Relaxed structures from a DFT study of interstitial H near the interface of SiO2 on Si(001)

They can include metastable forms and reference structures, such as a clean host or a free molecule. Learned potentials proposed many of the starting structures, and made any amorphous part.

A periodic cell (H7O86Si166, charge +1), relaxed in HSE06:
259
Lattice="12.1738 0 0 0 12.1738 0 -0.3008 0.1299 29.8115" pbc="T T T"
O 0.975 8.327 0.032
O 5.988 6.079 0.13
Si 9.373 11.258 0.134
O 3.824 1.375 0.25
Si 2.468 8.951 0.424
O 10.436 10.11 0.514
Si 2.272 0.922 0.568
Si 4.498 5.558 0.647
Si 5.303 1.913 0.718
Si 7.472 6.624 0.695
Si 11.733 7.682 0.654
Si 7.133 10.568 0.656
Si 11.915 3.909 0.766
Si 9.569 3.294 0.924
O 9.873 0.326 1.021
Si 2.332 10.98 1.704
Si 3.527 7.34 1.838
Si 6.123 0.075 1.948
Si 10.919 9.435 1.946
Si 1.124 2.433 1.973
Si 12.109 5.873 2.006
Si 7.214 8.592 1.956
Si 4.83 3.737 2.076
Si 8.423 4.975 2.06
Si 9.666 1.4 2.237
Si 0.527 10.414 3.185
Si 4.183 11.556 3.162
Si 2.93 3.143 3.327
Si 1.775 6.641 3.273
Si 5.332 8.009 3.254
Si 6.649 4.285 3.422
Si 10.257 5.558 3.406
Si 9.05 9.092 3.35
Si 7.812 0.687 3.453
Si 11.59 1.778 3.463
Si 3.554 1.22 4.569
Si 1.135 8.547 4.556
Si 4.758 9.801 4.642
Si 10.884 3.676 4.702
Si 2.373 4.917 4.733
Si 5.998 6.179 4.65
Si 8.449 10.959 4.683
Si -0.043 12.107 4.737
Si 7.21 2.483 4.798
Si 9.66 7.344 4.777
Si 1.788 0.609 6.023
Si 5.337 1.833 6.026
Si 4.209 5.529 6.046
Si 11.532 7.97 6.029
Si 2.937 9.154 5.983
Si 6.601 10.366 6.019
Si 9.072 3.072 6.083
Si 0.528 4.304 6.052
Si 7.805 6.734 6.066
Si 10.267 11.554 6.057
Si 9.672 1.228 7.401
Si 1.149 2.453 7.37
Si 4.782 3.674 7.383
Si 8.434 4.9 7.414
Si -0.068 6.132 7.394
Si 3.572 7.351 7.383
Si 7.209 8.557 7.413
Si 10.885 9.754 7.424
Si 2.363 10.966 7.384
Si 5.989 12.193 7.38
Si 7.824 0.635 8.732
Si 11.498 1.856 8.74
Si 2.963 3.075 8.739
Si 10.274 5.518 8.746
Si 1.758 6.721 8.747
Si 4.176 11.573 8.748
Si 6.605 4.268 8.754
Si 5.393 7.937 8.768
Si 9.046 9.141 8.771
Si 0.536 10.395 8.758
Si -0.072 0.054 10.112
Si 3.567 1.244 10.092
Si 7.231 2.454 10.108
Si 10.899 3.688 10.101
Si 2.377 4.893 10.107
Si 5.991 6.088 10.124
Si 9.636 7.3 10.129
Si 1.128 8.546 10.085
Si 4.789 9.765 10.111
Si 8.437 10.994 10.095
Si 5.394 1.845 11.448
Si 11.481 7.921 11.441
Si 2.952 9.135 11.432
Si 10.26 11.627 11.445
Si 1.747 0.662 11.475
Si 9.062 3.093 11.453
Si 0.572 4.265 11.463
Si 4.176 5.488 11.509
Si 7.815 6.673 11.5
Si 6.612 10.398 11.454
Si 10.834 9.762 12.745
Si 9.677 1.293 12.814
Si 4.803 3.638 12.849
Si -0.03 6.096 12.786
Si 3.546 7.344 12.834
Si 7.18 8.545 12.774
Si 2.341 10.961 12.752
Si 6.005 12.223 12.825
Si 1.186 2.477 12.892
Si 8.435 4.849 12.899
Si 10.36 5.476 14.144
Si 8.986 9.211 14.09
Si 0.5 10.328 14.062
Si 4.143 11.559 14.114
Si 7.835 0.748 14.164
Si 11.492 1.885 14.204
Si 1.751 6.677 14.215
Si 5.373 7.98 14.162
Si 3.045 3.012 14.288
Si 6.576 4.221 14.277
Si 9.683 7.364 15.357
Si 8.373 11.06 15.438
Si -0.099 12.134 15.414
Si 5.972 6.162 15.485
Si 1.125 8.547 15.507
Si 4.778 9.798 15.534
Si 3.596 1.098 15.614
Si 10.917 3.698 15.622
Si 2.506 4.902 15.603
Si 7.143 2.392 15.75
Si 7.936 6.594 16.645
Si 11.269 8.448 16.674
Si 10.292 11.395 16.721
Si 1.778 0.115 16.79
Si 2.856 9.384 16.83
Si 6.437 10.936 16.769
Si 8.884 3.561 16.878
Si 0.668 4.338 16.907
Si 5.529 1.047 17.002
Si 4.307 5.577 17.018
O 8.316 5.081 17.132
O 10.746 9.88 17.243
O 2.304 10.833 17.335
O 0.306 5.814 17.571
H 4.785 4.351 17.722
O 7.888 7.655 17.888
H 10.073 12.221 17.935
O 1.244 0.83 18.15
O 1.037 3.424 18.214
O 3.096 8.438 18.158
O 6.872 10.162 18.164
O 9.233 3.114 18.418
O 11.313 7.83 18.377
Si 4.159 7.305 18.654
Si 7.043 8.685 18.8
Si 11.702 6.25 18.889
Si 1.577 2.131 19.031
O 5.57 8.05 18.956
H 10.868 8.457 18.966
O 10.324 5.492 19.066
Si 4.587 1.339 19.21
O 3.188 2.207 19.219
Si 9.631 4.123 19.621
O 4.277 12.027 19.814
O 3.718 6.732 20.13
O 5.616 2.109 20.193
O 0.427 6.376 20.177
O 7.888 8.838 20.169
O 0.774 1.988 20.429
O 10.758 3.414 20.486
O 8.363 4.604 20.452
H 2.105 11.003 20.626
O 6.062 5.725 20.812
O 10.58 0.879 21.134
O 7.988 1.466 21.102
H 2.441 7.956 21.114
O 8.723 11.152 21.129
Si 3.438 11.396 21.079
Si 11.534 2.196 21.183
Si 4.694 6.356 21.395
Si 6.53 2.012 21.524
Si 8.117 9.707 21.522
Si 7.24 4.906 21.551
Si 9.107 0.446 21.667
Si 0.545 6.987 21.683
O 1.709 8.094 21.721
O 4.195 10.108 21.697
O 11.318 7.706 22.012
O 6.689 3.502 22.127
O 3.328 0.356 22.227
O 5.031 7.702 22.204
O 3.98 5.236 22.304
O 6.706 9.803 22.272
O 9.187 9.031 22.5
O 5.841 1.059 22.643
O 0.776 5.723 22.643
Si 5.223 9.258 22.595
O 11.775 2.658 22.709
O 7.762 5.812 22.781
Si 4.322 1.136 23.229
O 3.897 2.686 23.173
O 9.955 4.556 23.194
Si 10.382 8.244 23.216
O 9.042 0.526 23.278
Si 3.865 4.234 23.573
Si 10.996 3.508 23.847
Si 8.951 5.633 23.865
O 9.747 7.021 24.06
Si 1.073 5.319 24.178
O 11.276 9.141 24.221
O 5.005 9.426 24.193
O 2.44 4.499 24.264
O 11.309 0.246 24.477
Si 9.856 0.93 24.607
O 4.237 0.46 24.7
O 10.102 2.519 24.747
O -0.101 4.34 24.714
O 5.032 4.533 24.655
O 1.154 6.671 25.032
O 1.699 11.995 24.983
O 4.803 7.061 25.151
O 8.41 5.115 25.282
Si 5.437 8.512 25.467
O 7.059 8.502 25.626
Si 0.225 12.155 25.627
Si 11.177 9.369 25.836
Si 3.084 12.28 25.783
O 9.074 0.445 25.906
Si 4.942 5.618 25.855
O 9.587 9.407 26.094
O -0.25 10.741 26.295
Si 1.128 7.375 26.486
O 2.262 8.524 26.518
O 0.32 1.305 26.596
O 11.87 8.127 26.626
Si 8.077 9.267 26.637
O 6.283 5.729 26.732
O 3.305 11.008 26.746
O 2.91 1.396 26.751
Si 7.755 5.073 26.755
O 3.677 5.228 26.757
O 7.473 10.757 26.828
O 4.813 8.989 26.884
O 7.467 3.557 27.205
Si 8.293 12.099 27.201
Si 3.32 9.484 27.273
Si 1.561 1.925 27.483
O 1.753 3.547 27.633
O 1.396 6.2 27.584
O 7.295 1.044 27.771
Si 2.487 5.001 27.817
O 8.723 5.886 27.769
O 8.179 8.476 28.038
Si 7.296 2.52 28.425
O 9.332 11.724 28.378
Si 8.743 7.157 28.807
O 1.283 1.216 28.911
O 3.016 9.385 28.859
H -0.161 4.273 29.168
H 6.044 10.48 29.227
O 5.903 2.593 29.261
O 3.18 5.171 29.271
O 10.269 7.424 29.345
O 8.562 2.821 29.373

A periodic cell (H7O86Si166, net moment 1 μB), relaxed in HSE06:
259
Lattice="12.1738 0 0 0 12.1738 0 -0.3008 0.1299 29.8115" pbc="T T T"
O 0.979 8.334 0.032
O 5.993 6.087 0.129
Si 9.38 11.268 0.133
O 3.83 1.381 0.251
Si 2.474 8.958 0.416
O 10.443 10.12 0.513
Si 2.278 0.929 0.567
Si 4.502 5.565 0.644
Si 5.309 1.92 0.721
Si 7.477 6.633 0.699
Si 11.738 7.691 0.656
Si 7.139 10.577 0.655
Si 11.92 3.917 0.765
Si 9.574 3.301 0.926
O 9.879 0.334 1.023
Si 2.338 10.986 1.701
Si 3.533 7.348 1.834
Si 10.925 9.445 1.947
Si 6.13 0.083 1.95
Si 1.13 2.441 1.972
Si 12.113 5.881 2.005
Si 7.218 8.602 1.957
Si 4.835 3.746 2.075
Si 8.427 4.982 2.061
Si 9.672 1.408 2.24
Si 0.534 10.423 3.184
Si 4.187 11.565 3.162
Si 2.935 3.151 3.327
Si 1.781 6.65 3.271
Si 5.336 8.018 3.253
Si 9.055 9.101 3.35
Si 6.652 4.293 3.422
Si 10.262 5.566 3.406
Si 7.818 0.695 3.456
Si 11.596 1.788 3.465
Si 3.558 1.229 4.57
Si 1.141 8.555 4.555
Si 4.763 9.811 4.642
Si 10.888 3.686 4.703
Si 2.378 4.927 4.732
Si 6.002 6.188 4.65
Si 8.456 10.967 4.685
Si -0.036 12.116 4.738
Si 7.213 2.492 4.8
Si 9.664 7.352 4.777
Si 1.793 0.619 6.025
Si 5.34 1.842 6.028
Si 4.213 5.539 6.047
Si 11.536 7.979 6.028
Si 2.942 9.163 5.983
Si 6.606 10.375 6.019
Si 9.075 3.082 6.085
Si 0.533 4.316 6.051
Si 7.809 6.743 6.066
Si 10.273 11.563 6.059
Si 9.677 1.238 7.401
Si 1.153 2.466 7.37
Si 4.784 3.685 7.386
Si 8.436 4.911 7.416
Si -0.063 6.143 7.395
Si 3.577 7.362 7.386
Si 7.211 8.566 7.412
Si 10.89 9.761 7.425
Si 2.367 10.973 7.384
Si 5.996 12.202 7.38
Si 7.829 0.648 8.735
Si 11.503 1.869 8.738
Si 2.964 3.088 8.742
Si 10.277 5.531 8.746
Si 1.762 6.734 8.75
Si 4.183 11.578 8.745
Si 6.607 4.281 8.758
Si 5.397 7.946 8.772
Si 9.048 9.15 8.768
Si 0.542 10.399 8.76
Si -0.067 0.064 10.104
Si 3.573 1.25 10.082
Si 7.238 2.469 10.112
Si 10.903 3.702 10.1
Si 2.378 4.909 10.112
Si 5.992 6.099 10.133
Si 9.638 7.312 10.128
Si 1.132 8.553 10.097
Si 4.792 9.774 10.116
Si 8.44 11.003 10.092
Si 5.395 1.856 11.44
Si 11.476 7.933 11.446
Si 2.961 9.138 11.446
Si 10.265 11.636 11.436
Si 1.758 0.66 11.461
Si 9.068 3.117 11.46
Si 0.569 4.286 11.465
Si 4.174 5.503 11.52
Si 7.821 6.683 11.505
Si 6.616 10.406 11.456
Si 10.837 9.778 12.748
Si 6.006 0.064 12.819
Si 9.683 1.303 12.798
Si 4.803 3.644 12.845
Si -0.056 6.111 12.799
Si 7.195 8.557 12.775
Si 2.337 10.965 12.758
Si 1.202 2.481 12.86
Si 8.448 4.872 12.919
Si 3.545 7.35 12.864
Si 8.993 9.215 14.098
Si 0.504 10.318 14.075
Si 4.147 11.566 14.112
Si 7.837 0.77 14.15
Si 11.521 1.876 14.164
Si 10.345 5.513 14.201
Si 1.715 6.709 14.225
Si 5.397 7.993 14.173
Si 3.041 3.019 14.276
Si 6.578 4.225 14.269
Si 9.755 7.448 15.389
Si 8.38 11.083 15.412
Si -0.088 12.146 15.397
Si 5.942 6.142 15.474
Si 4.781 9.803 15.531
Si 3.599 1.109 15.612
Si 10.963 3.666 15.583
Si 2.44 4.9 15.568
Si 1.041 8.545 15.552
Si 7.16 2.414 15.744
Si 6.45 10.954 16.745
Si 10.288 11.446 16.702
Si 1.788 0.101 16.785
Si 8.959 3.566 16.821
O 8.608 5.175 16.845
Si 2.842 9.355 16.797
Si 0.659 4.303 16.918
Si 11.232 8.471 16.886
Si 5.544 1.061 16.987
Si 4.226 5.561 16.954
Si 7.42 6.222 17.246
O 10.733 9.971 17.252
O 2.332 10.82 17.299
H 4.692 4.319 17.637
O 0.303 5.734 17.6
O 7.92 7.696 17.792
H 10.045 0.169 17.863
O 3.113 8.432 18.137
O 6.9 10.193 18.143
O 1.277 0.761 18.181
O 1.065 3.339 18.171
O 9.178 3.197 18.401
H 6.717 5.585 18.385
O 11.346 7.854 18.39
Si 4.178 7.293 18.609
Si 7.075 8.706 18.75
Si 11.676 6.354 18.852
O 5.599 8.046 18.861
Si 1.597 2.084 19.031
O 10.315 5.533 19.086
Si 4.616 1.337 19.203
O 3.206 2.18 19.232
Si 9.656 4.165 19.615
O 4.329 12.021 19.813
O 3.771 6.727 20.097
O 5.638 2.117 20.19
O 0.426 6.339 20.157
O 7.858 8.833 20.153
O 0.792 1.961 20.43
O 10.773 3.381 20.431
O 8.402 4.596 20.506
H 2.144 10.993 20.601
O 6.094 5.729 20.842
H 2.42 7.957 21.039
O 10.591 0.863 21.136
O 8.004 1.466 21.106
O 8.718 11.146 21.124
Si 3.471 11.393 21.064
Si 11.542 2.183 21.159
Si 4.711 6.359 21.385
Si 6.547 2.014 21.522
Si 8.136 9.687 21.5
Si 7.264 4.904 21.579
Si 0.561 6.948 21.642
Si 9.116 0.432 21.66
O 1.746 8.036 21.72
O 4.231 10.116 21.698
O 6.7 3.498 22.145
O 11.355 7.661 22.055
O 3.342 0.354 22.214
O 5.036 7.701 22.207
O 3.991 5.235 22.291
O 6.74 9.778 22.291
O 9.215 9.013 22.469
O 5.853 1.058 22.638
O 0.806 5.685 22.621
Si 5.248 9.253 22.592
O 11.775 2.66 22.685
O 7.766 5.806 22.823
Si 4.332 1.136 23.215
O 3.906 2.686 23.17
O 9.982 4.579 23.198
Si 10.404 8.237 23.207
O 9.049 0.51 23.275
Si 3.882 4.237 23.561
Si 11.013 3.51 23.829
Si 8.976 5.645 23.881
O 9.747 7.042 24.085
Si 1.091 5.31 24.155
O 11.273 9.16 24.219
O 5.018 9.427 24.192
O 2.469 4.506 24.275
O 11.316 0.248 24.479
Si 9.863 0.934 24.596
O 5.053 4.536 24.643
O 4.244 0.462 24.69
O 10.11 2.522 24.727
O -0.072 4.319 24.705
O 1.155 6.666 25.013
O 1.705 12 24.978
O 4.814 7.063 25.155
O 8.454 5.109 25.302
Si 5.448 8.514 25.464
O 7.07 8.505 25.631
Si 0.232 12.157 25.625
Si 4.961 5.615 25.845
Si 11.187 9.373 25.831
Si 3.093 12.281 25.772
O 9.083 0.459 25.905
O 9.601 9.413 26.115
O -0.237 10.744 26.298
Si 1.139 7.371 26.462
O 2.275 8.521 26.501
O 0.33 1.306 26.595
O 11.885 8.129 26.615
Si 8.087 9.271 26.64
O 2.921 1.393 26.748
O 6.303 5.731 26.721
O 3.311 11.008 26.735
Si 7.774 5.074 26.759
O 3.705 5.218 26.759
O 7.485 10.763 26.829
O 4.822 8.992 26.882
O 7.476 3.56 27.212
Si 8.304 12.106 27.197
Si 3.326 9.484 27.26
Si 1.573 1.927 27.478
O 1.768 3.547 27.631
O 1.415 6.201 27.565
O 7.301 1.047 27.773
Si 2.504 5.002 27.806
O 8.73 5.887 27.787
O 8.179 8.481 28.043
Si 7.303 2.522 28.428
O 9.341 11.737 28.379
Si 8.746 7.165 28.814
O 3.015 9.388 28.847
O 1.293 1.221 28.908
H -0.157 4.28 29.167
H 6.049 10.491 29.226
O 5.91 2.596 29.263
O 3.186 5.179 29.266
O 10.273 7.435 29.348
O 8.568 2.82 29.379

A periodic cell (H7O86Si166, charge -1), relaxed in HSE06:
259
Lattice="12.1738 0 0 0 12.1738 0 -0.3008 0.1299 29.8115" pbc="T T T"
O 0.978 8.326 0.032
O 5.99 6.08 0.133
Si 9.377 11.262 0.134
O 3.833 1.372 0.253
Si 2.475 8.949 0.415
O 10.443 10.12 0.521
Si 2.279 0.922 0.571
Si 4.497 5.559 0.646
Si 5.311 1.911 0.726
Si 7.474 6.627 0.703
Si 11.736 7.685 0.66
Si 7.137 10.568 0.661
Si 11.92 3.909 0.777
Si 9.573 3.296 0.935
O 9.867 0.335 1.019
Si 2.339 10.977 1.705
Si 3.53 7.34 1.841
Si 6.129 0.074 1.959
Si 1.129 2.429 1.982
Si 12.11 5.875 2.012
Si 7.216 8.593 1.965
Si 10.924 9.438 1.953
Si 4.831 3.737 2.078
Si 8.424 4.976 2.068
Si 9.668 1.4 2.247
Si 0.535 10.41 3.193
Si 4.186 11.554 3.173
Si 2.935 3.138 3.337
Si 1.779 6.639 3.282
Si 5.334 8.007 3.263
Si 6.648 4.283 3.429
Si 10.26 5.554 3.416
Si 9.056 9.089 3.358
Si 7.818 0.684 3.466
Si 11.593 1.772 3.473
Si 3.557 1.216 4.585
Si 1.139 8.542 4.569
Si 10.886 3.671 4.714
Si 2.374 4.912 4.744
Si 5.997 6.175 4.662
Si 4.761 9.798 4.655
Si 8.456 10.955 4.696
Si -0.037 12.102 4.749
Si 7.21 2.481 4.811
Si 9.662 7.34 4.788
Si 1.791 0.603 6.042
Si 5.34 1.829 6.045
Si 11.534 7.963 6.043
Si 2.941 9.149 5.999
Si 6.607 10.36 6.032
Si 9.072 3.067 6.098
Si 0.529 4.297 6.068
Si 4.208 5.524 6.06
Si 7.806 6.729 6.078
Si 10.273 11.547 6.073
Si 9.674 1.222 7.417
Si 1.148 2.446 7.391
Si 4.781 3.672 7.404
Si 8.433 4.897 7.431
Si -0.069 6.125 7.413
Si 3.572 7.345 7.402
Si 7.211 8.55 7.428
Si 10.888 9.744 7.441
Si 2.367 10.957 7.405
Si 5.998 12.187 7.396
Si 7.83 0.628 8.756
Si 11.496 1.846 8.763
Si 2.96 3.074 8.761
Si 6.606 4.266 8.778
Si 10.271 5.512 8.769
Si 1.754 6.719 8.768
Si 5.397 7.923 8.785
Si 9.049 9.129 8.789
Si 0.538 10.379 8.78
Si 4.188 11.56 8.763
Si 3.579 1.236 10.098
Si 7.24 2.453 10.132
Si 10.894 3.68 10.124
Si 2.372 4.896 10.134
Si 1.12 8.533 10.122
Si 4.792 9.747 10.13
Si 8.437 10.978 10.115
Si -0.079 12.209 10.133
Si 5.998 6.085 10.156
Si 9.637 7.292 10.158
Si 1.758 0.647 11.468
Si 5.399 1.844 11.463
Si 9.063 3.095 11.492
Si 0.556 4.281 11.486
Si 4.175 5.489 11.535
Si 7.825 6.662 11.541
Si 11.47 7.911 11.489
Si 2.957 9.118 11.457
Si 6.617 10.363 11.476
Si 10.257 11.593 11.476
Si 9.671 1.266 12.825
Si 7.199 8.531 12.828
Si 10.801 9.735 12.814
Si 2.326 10.949 12.761
Si 5.997 12.198 12.818
Si 1.202 2.471 12.861
Si 4.828 3.645 12.868
Si -0.064 6.087 12.851
Si 3.551 7.338 12.879
Si 8.46 4.853 12.957
Si 0.502 10.294 14.086
Si 4.131 11.552 14.113
Si 7.823 0.682 14.164
Si 11.528 1.854 14.163
Si 1.736 6.691 14.248
Si 5.392 7.953 14.208
Si 8.982 9.144 14.21
Si 3.04 3.029 14.268
Si 6.591 4.239 14.311
Si 10.346 5.498 14.269
Si -0.105 12.125 15.397
Si 4.781 9.801 15.533
Si 8.336 11.028 15.504
Si 3.558 1.113 15.585
Si 10.972 3.616 15.602
Si 2.506 4.901 15.603
Si 6.057 6.173 15.562
Si 9.66 7.352 15.578
Si 1.061 8.532 15.564
Si 7.139 2.347 15.697
O 8.408 4.965 16.599
Si 10.286 11.427 16.725
Si 1.768 0.099 16.78
Si 8.916 3.47 16.78
Si 2.848 9.363 16.799
Si 6.354 11.032 16.798
Si 0.682 4.295 16.899
Si 7.902 6.626 16.946
Si 11.257 8.462 16.889
Si 5.484 1.105 16.953
Si 4.32 5.58 16.989
O 10.798 9.975 17.272
O 2.328 10.828 17.3
O 7.68 8.341 17.373
O 0.324 5.739 17.561
H 4.768 4.36 17.726
H 10.074 0.157 17.887
O 3.114 8.443 18.143
O 1.28 0.775 18.179
O 1.06 3.357 18.182
O 6.569 10.466 18.337
O 9.118 3.167 18.385
H 7.682 6.24 18.367
O 11.387 7.849 18.406
Si 4.195 7.317 18.615
Si 6.957 8.917 18.669
Si 11.671 6.325 18.81
O 5.591 8.074 18.94
Si 1.592 2.099 19.028
O 10.297 5.501 18.963
Si 4.595 1.35 19.186
O 3.196 2.209 19.246
Si 9.627 4.16 19.553
O 4.282 12.045 19.81
O 7.87 8.911 20.02
O 3.75 6.723 20.094
O 5.632 2.108 20.179
O 0.369 6.244 20.152
O 0.784 1.973 20.429
O 10.76 3.396 20.383
O 8.422 4.61 20.504
H 2.127 10.981 20.629
O 6.081 5.716 20.806
H 2.408 7.884 20.981
O 10.587 0.883 21.131
O 8.002 1.477 21.104
Si 11.525 2.212 21.13
O 8.726 11.162 21.114
Si 3.46 11.392 21.062
Si 4.707 6.352 21.362
Si 8.14 9.687 21.408
Si 6.541 2.015 21.507
Si 7.257 4.905 21.546
Si 9.116 0.445 21.65
Si 0.547 6.899 21.609
O 1.714 8.007 21.636
O 4.239 10.119 21.685
O 6.692 3.502 22.123
O 11.352 7.604 22.064
O 3.34 0.339 22.232
O 5.031 7.687 22.2
O 6.756 9.745 22.23
O 3.998 5.23 22.289
O 9.223 8.983 22.361
O 5.857 1.059 22.633
O 0.835 5.659 22.606
Si 5.263 9.242 22.555
O 11.751 2.694 22.659
O 7.736 5.804 22.807
Si 4.338 1.129 23.214
O 3.913 2.679 23.176
O 9.973 4.61 23.205
Si 10.379 8.23 23.164
O 9.05 0.518 23.271
Si 3.891 4.233 23.555
Si 11.002 3.532 23.816
Si 8.942 5.662 23.869
Si 1.104 5.298 24.143
O 9.691 7.072 24.073
O 11.233 9.17 24.18
O 5.05 9.426 24.162
O 2.478 4.494 24.279
O 11.325 0.273 24.464
Si 9.866 0.948 24.584
O 5.056 4.536 24.646
O 4.256 0.463 24.698
O 10.104 2.537 24.716
O -0.071 4.323 24.697
O 1.171 6.66 24.995
O 1.712 12.011 24.97
O 4.812 7.067 25.149
O 8.427 5.123 25.295
Si 5.452 8.52 25.444
O 7.072 8.502 25.635
Si 0.235 12.162 25.609
Si 3.097 0.113 25.771
Si 4.955 5.62 25.841
Si 11.178 9.372 25.793
O 9.103 0.462 25.904
O 9.6 9.415 26.116
O -0.239 10.74 26.261
Si 1.138 7.369 26.44
O 2.272 8.521 26.493
O 0.333 1.299 26.598
O 11.883 8.127 26.572
Si 8.087 9.274 26.639
O 2.923 1.397 26.75
O 6.289 5.736 26.732
O 3.297 11.013 26.739
Si 7.762 5.084 26.757
O 3.696 5.226 26.755
O 7.49 10.769 26.82
O 4.819 9.005 26.858
O 7.473 3.569 27.218
Si 8.316 12.109 27.19
Si 3.322 9.484 27.252
Si 1.574 1.926 27.479
O 1.765 3.548 27.631
O 1.405 6.203 27.553
O 7.315 1.053 27.763
Si 2.497 5.007 27.801
O 8.723 5.897 27.78
O 8.178 8.49 28.048
Si 7.308 2.523 28.429
O 9.342 11.729 28.379
Si 8.742 7.168 28.814
O 3.015 9.375 28.841
O 1.296 1.222 28.911
H -0.158 4.269 29.177
H 6.047 10.482 29.232
O 5.914 2.583 29.266
O 3.179 5.184 29.262
O 10.27 7.433 29.349
O 8.572 2.822 29.38
